Relaxed structures from a DFT study of these cases:
- O on N's site with added H near the interface of Al2O3 on GaN(0001)
- O on N's site near the interface of Al2O3 on GaN(0001)

They can include metastable forms and reference structures, such as a clean host or a free molecule. Learned potentials proposed many of the starting structures, and made any amorphous part.

A periodic cell (Al52Ga75H5N74O80, charge +1, net moment 1 μB), relaxed in r2SCAN:
286
Lattice="11.4785 0 0 -0.4415 11.47 0 -0.3313 -0.3754 23.6772" pbc="T T T"
N 7.854 5.497 0.029
N 0.795 10.094 0.028
N 8.733 2.455 0.096
N 2.528 4.003 0.072
N 10.948 4.787 0.112
N 4.754 6.266 0.147
N 6.54 0.173 0.23
N 0.335 1.682 0.163
N 1.685 7.067 0.238
N 6.963 8.555 0.15
N 3.909 9.37 0.18
N 10.04 7.839 0.277
N 9.155 10.89 0.284
Ga 5.161 1.483 0.664
Ga 2.157 2.183 0.669
Ga 10.472 2.999 0.733
Ga 7.356 3.737 0.662
Ga 4.324 4.47 0.72
Ga 2.547 10.626 0.734
Ga 8.3 0.733 0.844
Ga 1.223 5.245 0.77
Ga 9.567 6.012 0.775
Ga 6.554 6.752 0.762
Ga 3.492 7.576 0.787
Ga 0.336 8.365 0.805
Ga 5.671 9.83 0.821
Ga 10.966 11.338 0.789
Ga 8.683 9.085 0.88
N 2.111 2.181 2.639
N 5.187 1.443 2.661
N 10.5 2.955 2.687
N 7.403 3.729 2.671
N 4.33 4.493 2.682
N 1.23 5.264 2.726
N 9.599 6.028 2.725
N 6.531 6.788 2.728
N 3.456 7.568 2.725
N 0.344 8.345 2.74
N 2.543 10.618 2.706
N 10.955 11.376 2.736
N 8.289 0.691 2.776
N 8.725 9.092 2.807
N 5.652 9.857 2.762
Ga 3.435 0.931 3.331
Ga 0.355 1.698 3.342
Ga 5.648 3.214 3.322
Ga 2.577 3.95 3.266
Ga 10.91 4.74 3.298
Ga 4.765 6.273 3.342
Ga 1.684 7.078 3.307
Ga 6.51 0.186 3.361
Ga 8.73 2.482 3.36
Ga 7.838 5.5 3.351
Ga 10.059 7.804 3.376
Ga 6.959 8.569 3.399
Ga 3.875 9.358 3.362
Ga 0.796 10.116 3.393
Ga 9.181 10.884 3.391
N 2.582 3.942 5.221
N 6.521 0.18 5.316
N 3.424 0.931 5.301
N 0.352 1.697 5.314
N 8.748 2.466 5.326
N 5.649 3.224 5.294
N 10.901 4.733 5.251
N 7.852 5.517 5.313
N 4.755 6.285 5.309
N 1.678 7.085 5.254
N 10.071 7.799 5.338
N 6.971 8.583 5.347
N 3.871 9.35 5.323
N 0.783 10.102 5.347
N 9.19 10.877 5.345
Ga 1.235 5.252 5.626
Ga 5.189 1.444 5.94
Ga 7.413 3.735 5.942
Ga 4.312 4.494 5.907
Ga 9.62 6.016 5.95
Ga 6.53 6.792 5.943
Ga 3.428 7.561 5.936
Ga 11.393 -0.083 5.986
Ga 8.292 0.676 5.953
Ga 2.109 2.204 5.955
Ga 10.515 2.968 5.964
Ga 0.352 8.312 5.972
Ga 8.752 9.086 5.969
Ga 5.639 9.866 5.95
Ga 2.547 10.624 5.965
H 1.206 5.248 7.399
N 8.298 0.661 7.911
N 5.175 1.45 7.894
N 2.094 2.214 7.937
N 10.532 2.964 7.947
N 7.424 3.739 7.9
N 4.296 4.511 7.87
N 9.623 6.013 7.921
N 6.534 6.811 7.894
N 3.412 7.559 7.904
N 0.355 8.294 7.945
N 8.776 9.08 7.925
N 5.637 9.876 7.902
N 2.533 10.621 7.922
N -0.072 -0.088 7.95
Ga 8.732 2.433 8.544
Ga 5.653 3.228 8.503
O 1.208 5.257 8.503
Ga 4.769 6.298 8.505
Ga 6.984 8.615 8.519
Ga 3.878 9.37 8.543
Ga 6.514 0.198 8.553
Ga 3.43 0.914 8.586
Ga 7.827 5.532 8.562
Ga 10.067 7.785 8.606
Ga 0.786 10.096 8.618
Ga 9.197 10.872 8.582
Ga 0.351 1.668 8.652
Ga 2.692 3.864 8.676
Ga 10.737 4.699 8.727
Ga 1.716 7.209 8.719
N 5.641 3.257 10.426
N 4.782 6.32 10.426
N 6.994 8.665 10.449
N 6.492 0.247 10.498
N 3.402 0.922 10.541
N 8.748 2.445 10.481
N 7.819 5.535 10.525
N 3.86 9.372 10.483
N 9.222 10.882 10.527
N 0.355 1.636 10.646
N 2.628 3.957 10.588
N 10.854 4.731 10.643
N 1.709 7.05 10.644
N 10.078 7.745 10.559
N 0.804 10.016 10.582
Ga 1.23 5.212 11.043
Ga 7.402 3.715 11.059
Ga 4.41 4.558 11.118
Ga 6.518 6.873 11.085
Ga 3.515 7.597 11.135
Ga 8.775 9.109 11.107
Ga 5.641 9.924 11.07
Ga 8.281 0.66 11.183
Ga 5.157 1.52 11.168
Ga 10.469 2.898 11.203
Ga 2.544 10.609 11.217
Ga 2.134 2.187 11.266
Ga 9.52 6.029 11.33
Ga 0.33 8.254 11.313
Ga -0.51 11.265 11.312
H 8.315 0.603 12.715
O 6.593 7.396 12.844
O 4.803 1.948 12.93
O 7.322 3.371 12.877
O 4.8 4.792 12.942
O 1.107 5.027 12.866
O 3.896 7.512 12.921
O 9.082 8.963 12.932
O 5.339 9.998 12.882
O 1.823 2.444 13.087
O 10.387 2.988 13.118
O -0.243 10.706 13.1
O 2.56 10.842 13.096
O 9.024 6.133 13.163
O 0.222 7.854 13.198
Al 8.145 7.682 13.689
Al 5.607 3.306 13.758
Al 0.495 3.596 13.828
Al 5.309 8.389 13.83
Al 8.71 2.904 13.916
Al 4.039 6.069 13.95
Al 4.17 10.895 13.944
Al 0.841 6.378 13.971
Al 10.569 9.208 14.101
Al 1.133 11.153 14.319
Al 2.823 2.411 14.575
O 8.643 1.324 14.757
O -0.294 5.227 14.84
O 2.435 6.199 14.779
Al 9.334 5.739 14.946
O 6.969 8.629 14.868
O 5.524 0.485 15.012
O 4.117 3.6 15.003
O 4.257 9.427 14.983
O 5.094 6.865 15.083
O 9.647 7.631 15.117
O 3.031 0.746 15.233
O 0.408 0.797 15.178
O 6.66 2.98 15.228
O 8.976 4.018 15.207
O 0.709 9.64 15.242
O 9.438 10.25 15.23
Al 10.136 0.507 15.379
O 1.348 3.161 15.395
Al 7.017 1.172 15.602
O 7.53 5.947 15.668
Al 7.958 9.648 15.965
Al 6.507 7.324 16.15
Al 7.456 4.225 16.307
Al 4.493 0.844 16.508
Al 2.42 6.5 16.527
Al -0.16 5.062 16.646
O 7.243 11.101 16.571
Al 0.61 1.974 16.654
Al 4.341 3.968 16.737
Al 4.07 9.164 16.673
O 10.314 1.439 16.855
O 0.742 6.498 16.9
O 2.583 8.226 16.853
Al 0.977 9.117 16.901
O 9.73 5.83 16.969
Al 9.622 7.616 17.04
O 7.969 8.275 17.098
O 6.137 1.45 17.212
O 3.8 2.373 17.277
O 5.918 4.53 17.375
O 3.228 5.219 17.425
O 5.327 8.063 17.362
O 10.769 8.911 17.443
O -0.031 3.552 17.525
O 3.973 10.76 17.465
O 8.497 3.827 17.787
Al 9.555 2.467 18.04
Al 7.136 0.382 18.092
O 1.503 1.399 18.127
O 1.556 9.866 18.481
Al 9.055 5.366 18.707
O 8.484 1.2 18.77
Al 3.287 2.324 18.968
O 9.696 7.228 19.009
Al 5.069 7.684 19.076
Al 10.266 9.313 19.126
Al 1.526 -0.015 19.216
Al 5.886 4.643 19.207
O 5.9 10.803 19.258
O -0.635 11.027 19.316
Al 0.302 3.47 19.398
O 2.124 3.681 19.354
Al 2.921 5.324 19.378
O 4.642 6.019 19.434
O 3.743 8.82 19.43
O 8.675 10.131 19.352
Al 4.087 10.661 19.364
O 10.557 2.199 19.516
O 10.7 4.964 19.464
O 1.67 6.649 19.457
O 3.39 0.611 19.603
Al 9.854 0.504 19.682
O 4.795 3.276 19.663
O 7.528 5.22 19.706
Al 1.941 8.452 19.653
Al -0.195 6.673 19.82
O 6.501 8.1 19.939
Al 7.107 9.695 19.868
O 0.113 8.51 20.082
O 1.578 -0.273 21.14
O 6.724 2.08 21.326
O 0.53 3.623 21.316
O 3.035 5.141 21.301
O 3.98 10.629 21.323
O 9.318 0.631 21.414
Al 5.234 2.935 21.542
O 5.801 4.766 21.519
O 2.038 8.656 21.473
O 3.401 2.289 21.551
O 8.953 3.859 21.575
Al 7.596 5.133 21.643
O 10.785 6.326 21.56
O 7.236 9.764 21.639
Al 3.166 0.461 21.67
O 8.017 6.922 21.724
O 4.829 7.649 21.738
O 10.021 9.27 21.733
Al 0.473 9.598 21.758
Al 8.338 2.132 21.883
Al 2.231 3.644 21.857
Al 10.599 4.524 21.901
Al 6.63 8.073 21.886
Al 4.478 5.9 21.96
Al 3.666 9.011 22.002
Al 9.623 7.534 22.129
Al 8.759 10.482 22.142
H -0.02 1.273 22.819
H 6.245 -0.233 22.886
H 1.35 6.72 22.894
N 3.097 0.507 23.643
N 5.265 2.86 23.638

A periodic cell (Al52Ga75H5N74O80), relaxed in r2SCAN:
286
Lattice="11.4785 0 0 -0.4415 11.47 0 -0.3313 -0.3754 23.6772" pbc="T T T"
N 7.867 5.497 0.036
N 0.797 10.099 0.022
N 8.746 2.458 0.106
N 2.535 4.003 0.065
N 10.956 4.788 0.109
N 4.763 6.267 0.14
N 6.967 8.555 0.149
N 6.549 0.174 0.231
N 0.333 1.687 0.167
N 1.692 7.071 0.228
N 3.916 9.373 0.175
N 10.043 7.834 0.28
N 9.158 10.889 0.284
Ga 5.167 1.484 0.666
Ga 2.16 2.181 0.663
Ga 7.364 3.738 0.672
Ga 4.332 4.471 0.717
Ga 2.551 10.626 0.734
Ga 10.482 3.012 0.759
Ga 1.23 5.247 0.769
Ga 9.582 6.006 0.796
Ga 6.562 6.75 0.768
Ga 3.5 7.577 0.785
Ga 0.34 8.367 0.801
Ga 5.676 9.831 0.824
Ga 10.969 11.341 0.792
Ga 8.308 0.736 0.853
Ga 8.688 9.084 0.885
N 2.114 2.172 2.622
N 5.193 1.444 2.659
N 10.515 2.978 2.715
N 7.412 3.73 2.675
N 4.343 4.493 2.668
N 1.247 5.268 2.711
N 6.542 6.786 2.731
N 3.466 7.569 2.715
N 0.344 8.351 2.728
N 2.548 10.616 2.701
N 10.957 11.379 2.736
N 8.298 0.698 2.781
N 9.625 6.016 2.75
N 8.728 9.091 2.808
N 5.659 9.859 2.762
Ga 3.439 0.931 3.331
Ga 5.654 3.217 3.329
Ga 2.586 3.945 3.254
Ga 4.768 6.27 3.346
Ga 1.688 7.081 3.303
Ga 6.516 0.189 3.367
Ga 0.363 1.7 3.35
Ga 8.742 2.49 3.375
Ga 10.962 4.754 3.369
Ga 7.853 5.5 3.364
Ga 10.067 7.805 3.384
Ga 6.962 8.568 3.406
Ga 3.879 9.355 3.367
Ga 0.8 10.116 3.394
Ga 9.186 10.885 3.398
N 2.604 3.904 5.165
N 1.674 7.117 5.213
N 6.527 0.182 5.318
N 3.431 0.923 5.296
N 0.352 1.694 5.315
N 8.766 2.479 5.336
N 5.66 3.223 5.294
N 11.001 4.762 5.347
N 7.871 5.515 5.322
N 4.753 6.28 5.308
N 10.068 7.803 5.34
N 6.97 8.581 5.35
N 3.874 9.35 5.323
N 0.782 10.109 5.343
N 9.189 10.877 5.348
Ga 1.351 5.277 5.746
Ga 5.19 1.447 5.943
Ga 2.115 2.204 5.945
Ga 4.301 4.482 5.914
Ga 6.529 6.786 5.948
Ga 3.414 7.557 5.944
Ga -0.084 -0.082 5.992
Ga 8.298 0.684 5.961
Ga 10.537 2.979 5.993
Ga 7.417 3.736 5.958
Ga 9.642 6.018 5.978
Ga 0.356 8.313 5.967
Ga 8.75 9.085 5.977
Ga 5.638 9.866 5.957
Ga 2.549 10.621 5.968
H 2.117 5.439 7.072
N 8.288 0.659 7.914
N 5.166 1.448 7.894
N 2.078 2.236 7.924
N 7.411 3.735 7.911
N 4.296 4.499 7.877
N 9.602 6.011 7.937
N 6.522 6.81 7.896
N 3.393 7.563 7.91
N 0.348 8.276 7.938
N 8.765 9.08 7.929
N 5.623 9.873 7.905
N 2.523 10.631 7.922
N -0.076 -0.096 7.953
N 10.515 2.958 7.963
Ga 5.63 3.229 8.514
Ga 4.749 6.295 8.499
Ga 6.971 8.612 8.52
Ga 3.855 9.362 8.546
Ga 6.501 0.195 8.554
Ga 3.41 0.939 8.581
Ga 0.344 1.67 8.65
Ga 8.722 2.432 8.556
Ga 2.587 3.961 8.621
Ga 7.814 5.53 8.571
Ga 10.06 7.78 8.608
Ga 0.783 10.075 8.614
Ga 9.19 10.872 8.584
Ga 10.747 4.706 8.744
Ga 1.674 7.097 8.683
O 1.092 5.235 8.782
N 5.632 3.251 10.438
N 4.76 6.319 10.424
N 6.475 0.243 10.498
N 3.389 0.92 10.537
N 8.722 2.428 10.493
N 7.785 5.536 10.533
N 6.98 8.664 10.451
N 3.849 9.376 10.486
N 9.209 10.88 10.53
N 0.34 1.639 10.647
N 2.629 3.946 10.577
N 10.062 7.742 10.562
N 0.789 10.021 10.579
N 10.77 4.713 10.69
N 1.699 7.071 10.652
Ga 1.19 5.207 10.95
Ga 7.388 3.712 11.062
Ga 4.383 4.551 11.105
Ga 6.489 6.872 11.083
Ga 3.487 7.598 11.126
Ga 8.764 9.105 11.103
Ga 5.625 9.922 11.067
Ga 8.261 0.65 11.188
Ga 5.14 1.518 11.166
Ga 2.126 2.202 11.245
Ga 10.442 2.891 11.21
Ga 2.53 10.611 11.208
Ga 9.489 6.022 11.335
Ga 0.324 8.251 11.299
Ga -0.519 11.27 11.304
H 8.287 0.579 12.72
O 1.092 5.012 12.825
O 6.572 7.404 12.844
O 4.801 1.928 12.943
O 7.319 3.367 12.886
O 4.795 4.787 12.94
O 3.889 7.517 12.918
O 9.065 8.968 12.934
O 5.33 10.007 12.883
O 1.821 2.427 13.08
O 10.384 2.959 13.136
O -0.256 10.706 13.099
O 2.55 10.844 13.093
O 8.992 6.14 13.173
O 0.204 7.855 13.196
Al 8.124 7.688 13.683
Al 5.603 3.302 13.753
Al 0.501 3.59 13.799
Al 5.29 8.396 13.822
Al 8.711 2.903 13.919
Al 4.032 6.07 13.935
Al 0.837 6.362 13.922
Al 4.161 10.91 13.939
Al 10.561 9.202 14.09
Al 1.125 11.15 14.307
Al 2.823 2.407 14.561
O 8.638 1.326 14.765
O -0.301 5.24 14.828
O 2.422 6.191 14.762
Al 9.327 5.746 14.939
O 6.957 8.63 14.873
O 5.524 0.479 15.022
O 4.113 3.592 15.004
O 4.243 9.435 14.979
O 5.076 6.864 15.086
O 9.636 7.636 15.122
O 3.033 0.747 15.234
O 0.409 0.793 15.178
O 6.65 2.98 15.236
O 8.969 4.024 15.208
O 0.707 9.642 15.241
O 9.435 10.25 15.231
Al 10.137 0.506 15.371
O 1.343 3.162 15.384
Al 7.013 1.173 15.605
O 7.52 5.947 15.681
Al 7.954 9.647 15.963
Al 6.494 7.325 16.145
Al 7.453 4.225 16.307
Al 4.49 0.844 16.509
Al 2.415 6.493 16.509
Al 0.61 1.973 16.643
Al -0.163 5.057 16.629
O 7.241 11.098 16.574
Al 4.342 3.966 16.732
Al 4.063 9.163 16.666
O 2.577 8.22 16.847
O 10.314 1.434 16.851
O 0.747 6.477 16.923
Al 0.976 9.118 16.894
O 9.73 5.83 16.97
Al 9.617 7.617 17.033
O 7.965 8.279 17.102
O 6.136 1.448 17.22
O 3.803 2.373 17.286
O 5.916 4.525 17.38
O 3.233 5.222 17.419
O 5.322 8.066 17.361
O 10.77 8.905 17.443
O -0.039 3.549 17.518
O 3.971 10.757 17.465
O 8.498 3.823 17.788
Al 9.562 2.467 18.035
Al 7.14 0.381 18.092
O 1.497 1.397 18.121
O 1.557 9.866 18.478
Al 9.059 5.365 18.702
O 8.489 1.199 18.77
Al 3.303 2.329 18.979
O 9.697 7.23 19.012
Al 5.07 7.684 19.073
Al 10.265 9.307 19.124
Al 1.526 -0.014 19.21
Al 5.892 4.642 19.208
O 2.13 3.683 19.346
O 5.902 10.801 19.258
O -0.634 11.022 19.315
Al 0.306 3.469 19.39
Al 2.923 5.328 19.369
O 4.647 6.017 19.432
O 3.743 8.818 19.428
O 8.676 10.13 19.353
Al 4.088 10.659 19.359
O 10.561 2.197 19.514
O 10.702 4.962 19.463
O 1.674 6.65 19.465
O 3.392 0.61 19.598
Al 9.857 0.503 19.681
O 4.809 3.272 19.67
O 7.534 5.219 19.707
Al 1.942 8.453 19.65
Al -0.193 6.671 19.816
O 6.503 8.098 19.937
Al 7.109 9.693 19.866
O 0.115 8.51 20.081
O 1.58 -0.271 21.134
O 6.736 2.078 21.331
O 0.537 3.623 21.309
O 3.043 5.139 21.295
O 3.983 10.63 21.317
O 9.323 0.629 21.416
O 3.406 2.289 21.542
Al 5.246 2.934 21.55
O 5.81 4.767 21.52
O 2.041 8.661 21.47
O 8.96 3.858 21.575
Al 7.604 5.133 21.648
O 10.787 6.325 21.557
O 7.238 9.763 21.637
Al 3.169 0.46 21.668
O 8.019 6.922 21.723
O 4.832 7.65 21.733
O 10.021 9.266 21.733
Al 0.475 9.6 21.757
Al 8.349 2.132 21.893
Al 2.237 3.645 21.855
Al 10.606 4.523 21.902
Al 6.633 8.073 21.888
Al 4.484 5.9 21.956
Al 3.669 9.012 22
Al 9.626 7.529 22.133
Al 8.761 10.48 22.144
H -0.038 1.286 22.824
H 6.256 -0.231 22.887
H 1.358 6.724 22.885
N 3.104 0.507 23.636
N 5.274 2.859 23.632

A periodic cell (Al52Ga75H5N74O80, charge +2), relaxed in r2SCAN:
286
Lattice="11.4785 0 0 -0.4415 11.47 0 -0.3313 -0.3754 23.6772" pbc="T T T"
N 7.864 5.5 0.042
N 0.799 10.093 0.038
N 8.745 2.462 0.111
N 2.532 4.009 0.079
N 10.958 4.791 0.13
N 6.547 0.176 0.23
N 0.34 1.691 0.186
N 4.757 6.268 0.164
N 6.968 8.557 0.153
N 3.911 9.37 0.183
N 1.688 7.067 0.257
N 10.046 7.836 0.294
N 9.16 10.894 0.287
Ga 5.166 1.485 0.658
Ga 2.164 2.192 0.678
Ga 7.361 3.74 0.663
Ga 4.325 4.47 0.728
Ga 2.551 10.629 0.731
Ga 8.305 0.737 0.844
Ga 10.479 3.01 0.755
Ga 1.231 5.245 0.789
Ga 9.576 6.01 0.792
Ga 6.562 6.754 0.762
Ga 3.494 7.58 0.796
Ga 0.342 8.366 0.817
Ga 5.675 9.833 0.813
Ga 10.971 11.341 0.788
Ga 8.687 9.09 0.878
N 5.193 1.444 2.66
N 2.118 2.194 2.66
N 10.511 2.974 2.721
N 7.41 3.732 2.677
N 4.33 4.493 2.7
N 6.54 6.792 2.732
N 3.455 7.572 2.742
N 2.547 10.623 2.706
N 10.96 11.383 2.74
N 8.297 0.697 2.779
N 1.241 5.268 2.758
N 9.616 6.021 2.755
N 0.353 8.343 2.761
N 8.731 9.096 2.808
N 5.658 9.861 2.758
Ga 3.444 0.933 3.324
Ga 0.362 1.7 3.345
Ga 5.657 3.212 3.314
Ga 2.582 3.957 3.298
Ga 10.935 4.751 3.346
Ga 7.843 5.501 3.349
Ga 4.774 6.277 3.334
Ga 1.689 7.079 3.334
Ga 6.516 0.189 3.353
Ga 8.734 2.486 3.359
Ga 10.061 7.809 3.376
Ga 6.964 8.575 3.391
Ga 3.882 9.366 3.352
Ga 0.801 10.123 3.389
Ga 9.187 10.888 3.386
N 6.528 0.183 5.311
N 3.432 0.933 5.298
N 0.354 1.701 5.324
N 8.758 2.473 5.333
N 5.663 3.218 5.288
N 2.583 3.96 5.283
N 7.859 5.516 5.317
N 4.766 6.29 5.302
N 1.683 7.078 5.311
N 10.066 7.803 5.344
N 6.974 8.591 5.343
N 3.876 9.36 5.316
N 0.786 10.109 5.345
N 9.194 10.88 5.345
N 10.965 4.758 5.35
Ga 1.288 5.277 5.684
Ga 8.296 0.676 5.943
Ga 5.196 1.443 5.934
Ga 7.419 3.736 5.939
Ga 4.35 4.497 5.897
Ga 6.536 6.803 5.929
Ga 3.455 7.577 5.923
Ga 5.644 9.873 5.943
Ga 11.393 -0.081 5.985
Ga 2.116 2.188 5.951
Ga 10.519 2.967 5.961
Ga 9.615 6.027 5.952
Ga 0.339 8.33 5.963
Ga 8.748 9.094 5.966
Ga 2.55 10.626 5.958
H 0.676 4.604 7.806
O 1.437 5.216 7.814
N 8.292 0.649 7.905
N 5.175 1.444 7.889
N 2.096 2.197 7.929
N 7.438 3.739 7.905
N 4.364 4.508 7.853
N 9.56 6.039 7.925
N 6.51 6.836 7.882
N 3.415 7.56 7.885
N 0.326 8.297 7.93
N 8.764 9.088 7.925
N 5.628 9.878 7.896
N 2.525 10.614 7.915
N -0.077 -0.082 7.951
N 10.542 2.981 7.957
Ga 8.702 2.395 8.549
Ga 5.671 3.21 8.505
Ga 4.761 6.304 8.496
Ga 6.974 8.629 8.522
Ga 3.874 9.371 8.537
Ga 6.505 0.189 8.555
Ga 3.433 0.9 8.582
Ga 2.76 3.846 8.594
Ga 7.746 5.554 8.566
Ga 1.705 7.215 8.63
Ga 10.045 7.801 8.615
Ga 0.78 10.099 8.616
Ga 9.195 10.87 8.587
Ga 0.359 1.662 8.667
Ga 10.379 4.645 8.835
N 5.627 3.249 10.427
N 4.772 6.316 10.412
N 6.482 0.245 10.497
N 3.395 0.917 10.532
N 8.742 2.448 10.48
N 2.596 3.971 10.496
N 7.802 5.535 10.527
N 1.68 7.01 10.542
N 6.977 8.668 10.45
N 3.842 9.364 10.471
N 9.212 10.882 10.53
N 0.345 1.625 10.646
N 10.825 4.727 10.644
N 10.056 7.746 10.557
N 0.794 10.002 10.573
Ga 1.212 5.201 11.01
Ga 7.386 3.714 11.065
Ga 4.392 4.558 11.095
Ga 6.496 6.881 11.095
Ga 3.493 7.585 11.104
Ga 8.754 9.113 11.118
Ga 5.62 9.923 11.079
Ga 8.267 0.653 11.192
Ga 5.145 1.511 11.175
Ga 2.126 2.19 11.231
Ga 10.462 2.864 11.233
Ga 2.531 10.6 11.216
Ga 0.318 8.237 11.283
Ga -0.518 11.247 11.321
Ga 9.49 6.057 11.361
H 8.306 0.609 12.722
O 1.092 5.034 12.827
O 6.573 7.406 12.847
O 4.777 1.94 12.937
O 7.315 3.362 12.873
O 4.783 4.782 12.919
O 3.871 7.512 12.892
O 9.068 8.954 12.933
O 5.303 10.02 12.882
O 1.839 2.47 13.043
O 10.389 2.992 13.123
O -0.257 10.694 13.101
O 2.536 10.827 13.08
O 9.005 6.132 13.171
O 0.222 7.835 13.156
Al 8.123 7.685 13.706
Al 5.604 3.298 13.762
Al 0.51 3.603 13.825
Al 5.282 8.415 13.831
Al 8.698 2.908 13.933
Al 4.042 6.074 13.926
Al 0.848 6.378 13.957
Al 4.133 10.935 13.965
Al 10.557 9.194 14.108
Al 1.127 11.114 14.322
Al 2.855 2.385 14.525
O 8.661 1.321 14.755
O -0.273 5.22 14.834
O 2.442 6.181 14.755
O 6.956 8.643 14.868
O 5.553 0.49 15.015
O 4.137 3.583 14.993
Al 9.343 5.747 14.958
O 4.239 9.447 14.983
O 5.08 6.88 15.068
O 9.645 7.638 15.109
O 3.08 0.712 15.183
O 0.437 0.769 15.199
O 6.685 2.979 15.215
O 8.979 4.033 15.206
O 0.697 9.589 15.227
O 9.436 10.255 15.229
Al 10.158 0.51 15.387
O 1.384 3.131 15.358
Al 7.041 1.172 15.609
O 7.526 5.96 15.662
Al 7.956 9.657 15.965
Al 6.497 7.335 16.147
Al 7.455 4.235 16.302
Al 4.521 0.85 16.512
Al 2.444 6.513 16.501
O 7.256 11.109 16.583
Al 0.637 1.997 16.652
Al 4.332 3.966 16.728
Al -0.133 5.109 16.651
Al 4.078 9.183 16.677
O 10.332 1.495 16.833
O 0.745 6.587 16.831
O 2.612 8.228 16.846
Al 0.966 9.044 16.889
O 9.742 5.841 16.956
Al 9.609 7.625 17.051
O 7.96 8.281 17.093
O 6.157 1.466 17.216
O 3.804 2.367 17.27
O 5.912 4.53 17.361
O 3.209 5.215 17.408
O 5.328 8.071 17.36
O 10.749 8.921 17.442
O 0.052 3.6 17.511
O 3.99 10.774 17.475
O 8.502 3.84 17.78
Al 9.538 2.469 18.039
Al 7.139 0.386 18.101
O 1.522 1.407 18.128
O 1.547 9.846 18.465
Al 9.057 5.372 18.709
O 8.494 1.199 18.772
Al 3.284 2.319 18.962
O 9.688 7.221 19.005
Al 5.071 7.687 19.075
Al 10.277 9.336 19.122
Al 1.54 -0.024 19.201
Al 5.885 4.642 19.195
O 5.909 10.807 19.269
O -0.626 11.045 19.307
Al 0.314 3.486 19.388
O 2.14 3.684 19.37
Al 2.921 5.331 19.378
O 4.641 6.017 19.417
O 1.66 6.649 19.439
O 3.745 8.823 19.437
O 8.686 10.138 19.369
Al 4.098 10.663 19.376
O 10.564 2.218 19.495
O 10.705 4.972 19.454
O 3.394 0.606 19.607
Al 9.868 0.52 19.69
O 4.805 3.27 19.661
O 7.526 5.215 19.706
Al 1.94 8.453 19.651
Al -0.204 6.679 19.828
O 6.502 8.102 19.942
Al 7.116 9.696 19.873
O 0.106 8.513 20.084
O 1.583 -0.282 21.138
O 6.733 2.085 21.342
O 0.532 3.628 21.318
O 3.036 5.154 21.306
O 3.982 10.629 21.333
O 9.333 0.642 21.422
Al 5.239 2.938 21.538
O 5.802 4.77 21.531
O 2.036 8.645 21.474
O 3.409 2.292 21.559
O 8.961 3.864 21.584
Al 7.599 5.135 21.641
O 10.785 6.326 21.568
O 7.243 9.764 21.644
Al 3.166 0.462 21.669
O 8.021 6.922 21.73
O 4.833 7.646 21.744
O 10.028 9.269 21.751
Al 0.476 9.594 21.763
Al 8.348 2.139 21.895
Al 2.236 3.65 21.854
Al 10.606 4.526 21.916
Al 6.634 8.074 21.885
Al 4.48 5.901 21.975
Al 3.665 9.007 22
Al 9.626 7.533 22.142
Al 8.767 10.485 22.141
H -0.019 1.293 22.841
H 6.253 -0.228 22.885
H 1.351 6.714 22.913
N 3.098 0.513 23.649
N 5.27 2.865 23.649
